First-principles data

amorphous SiO2 surface with an OH density of 4.1 nm⁻², Mo(CO)6 adsorbed on a full inhibitor layer of butanoic acid (bound by nPrCOOH + OH* → C4H7O2* + H2O; 3.4 per nm²), 1.45 nm² cell, gas at 10 Pa
functional: transition-state theory on r2SCAN+rVV10
remark: not checked against measurements; one patch of a glass that a learned potential made; the slab has a lower form; with estimated vibrations
lg θ_eq for molecular adsorption at 250 °C, with no reactions considered: -8.1